Calculated properties

rev-vdW-DF2 run on Sr₂Ag₂ZrS₅ (space group C2/m), neutral Va_Sr defect, 30-atom cell finished: calculated largest spacing between adjacent energy levels near the Fermi level = 0.620 eV, calculated energy gap between occupied and unoccupied states = 0.000 eV
HSE06 run on ZrTiNb₂N₄ (space group P3m1), S_N defect (next to 3 Nb and 3 Ti), 1 in 16 finished: energy of substitution = 2.41 eV